* Ni2Y3Zn [P4/mmm]: r2SCAN reflectivity for light of wavelength 450 nm 39 %, reflectivity for light of wavelength 550 nm 42 %, reflectivity for light of wavelength 633 nm 43 %, reflectivity for light of wavelength 650 nm 46 %
* LaNi2Rh3 [P6/mmm]: r2SCAN dNN(Ni–Rh) 2.51 Å, dNN(La–Ni) 3.03 Å
* ordered ZnGeAs1.5P0.5 [C2]: r2SCAN shear modulus 46.6 GPa, modulus of elasticity in tension 115 GPa, Poisson's ratio (μ) 0.24, ρ 5.06 g/cm^3, bulk modulus (K) 73.2 GPa, universal anisotropy factor AU 0.49
* Au3Nb10RhTa2 [Pmmm]: r2SCAN real dielectric function ε1(633 nm) -6.9, imaginary permittivity ε″ at 633 nm 33
* aluminum orthovanadate [P2/c]: r2SCAN electronic band gap at the r2SCAN level without SOC 1.79 eV
* CsS8Tb5 [C2/m]: r²SCAN+rVV10 electron effective mass 0.66 m₀
* ScZr2Al [P4/mmm]: r2SCAN (remark: metallic, and in good metals electrons carry most of the heat) electronic thermal conductivity κe at 300 K estimated using the Wiedemann-Franz law 13 W m-1 K-1, Pugh's ductility index (B/G) 1.86, compressional wave velocity 5.51 km/s, transverse sound velocity 3.08 km/s, average sound velocity 3.43 km/s, Debye temperature 370 K, minimum lattice thermal conductivity 0.85 W m-1 K-1
* YCuSnTe3 [Pnma]: r²SCAN+rVV10 energy spacing of the two uppermost valence bands 0.01 eV
* Ge2Pt2Y [C2/m]: r2SCAN average volume per atom 19 Å3/atom
* B3Ir4Mg [Pmmm]: r2SCAN dNN(Ir–B) 2.11 Å, nearest-neighbour Mg–Mg distance 2.82 Å
* La2Mg4RhCu [Amm2]: r2SCAN interband ε2 at 3 eV 9.6, interband ε2 at 5 eV 5.1
* F6HgSr2 [Immm]: r2SCAN ∂Eg/∂p 31.9 meV/GPa, calculated V(dE_g/dV) -2.65 eV, calculated V(∂Eg^dir/∂V) -2.60 eV, bulk modulus (K) 83.2 GPa
* lithium yttrium borohydride [P-42m]: r²SCAN+rVV10 hole effective mass in the ab plane 2.3 m₀, hole effective mass along [001] 2.2 m₀
* Ag6BaSe4 [I4/mmm]: r2SCAN Bader partial charge averaged over Ag sites 0.30 e, Bader partial charge averaged over Ba sites 1.46 e, Bader partial charge averaged over Se sites -0.81 e
* ClGdTe [P4/nmm]: r²SCAN+rVV10 electron effective mass for density of states calculations 0.49 m₀, electron effective density of states (Nc) at 300 K 8.7e+18 cm⁻³, separation between the lowest conduction band and the next one of the same spin 0.47 eV, hole effective mass 0.51 m₀, mdh* 1.2 m₀, 300 K effective density of valence-band states NV 3.3e+19 cm⁻³
* GaLa2Zn2 [Cmmm]: r2SCAN σ_abs/V for a small spherical nanoparticle in water at λ = 400–700 nm 19 μm²/μm³, σ_abs/V for a small spherical nanoparticle in water at λ = 700–1350 nm 5.4 μm²/μm³